Calculated properties

With DFT-PBEsol, we obtain for an orthorhombic SnGe3(100) slab in #31 (slab thickness 8.4 Å, H-passivated) (remark: doubtful: it includes the strain energy of another functional's geometry) a surface energy relative to the bulk and H2 molecules of 0.342 J/m². Calculations on an orthorhombic SiSn(010) slab in #44 (slab thickness 7.4 Å, H-passivated) with PET-OMat-S (machine-learned potential) yield a surface energy relative to the bulk and H2 molecules of 0.159 J/m². Calculations on a tetragonal SnSiGe2(110) slab in #122 (slab thickness 4.2 Å, H-passivated) with DFT (LDA) (remark: doubtful: it includes the strain energy of another functional's geometry) yield a surface energy relative to the bulk and H2 molecules of 0.172 J/m². With PET-OMat-S+D3(BJ) (machine-learned potential), we obtain for a 3C-SiC(110) slab (slab thickness 9.3 Å, H-passivated) a surface energy relative to the bulk and H2 molecules of 0.105 J/m². Calculations on a zinc blende SnGe(110) slab (slab thickness 8.8 Å, H-passivated) with RPBE (remark: doubtful: it includes the strain energy of another functional's geometry) yield a surface energy relative to the bulk and H2 molecules of 0.314 J/m². Calculations on the (0001) surface of lonsdaleite (C) in P63/mmc (10.4 Å film, hydrogen-capped) with DFT (LDA) (remark: doubtful: it includes the strain energy of another functional's geometry) yield a surface energy relative to the bulk and H2 molecules of -1.125 J/m². With PET-OMat-S (machine-learned potential), we obtain for the (110) surface of α-Sn in Fd-3m (7.1 Å film, hydrogen-capped) a surface energy relative to the bulk and H2 molecules of 0.402 J/m². Calculations on a diamond cubic Si(111) slab in #227 (slab thickness 12.5 Å, H-passivated) with PET-OMat-S (machine-learned potential) yield a surface energy relative to the bulk and H2 molecules of 0.065 J/m². Calculations on a rhombohedral SiGe(0001) slab in #166 (slab thickness 6.4 Å, H-passivated) with DFT-PBEsol yield a surface energy relative to the bulk and H2 molecules of 0.269 J/m². Calculations on a trigonal Si3GeSn2(11-20) slab in #156 (slab thickness 4.2 Å, H-passivated) with MACE-MPA-0 (machine-learned potential) yield a surface energy relative to the bulk and H2 molecules of 0.133 J/m². With DFT-PBE, we obtain for an orthorhombic SnSi2Ge3(100) slab in #31 (slab thickness 6.2 Å, H-passivated) a surface energy relative to the bulk and H2 molecules of 0.250 J/m². With PET-OMAD-S (machine-learned potential), we obtain for a monoclinic SnGeSi(100) slab in #12 (slab thickness 18.7 Å, H-passivated) a surface energy relative to the bulk and H2 molecules of 0.428 J/m².